Task: estimate the SevenNet-0 (machine-learned potential) result for Bi2ScLiO7 (#5).
Answer: bulk modulus 74 GPa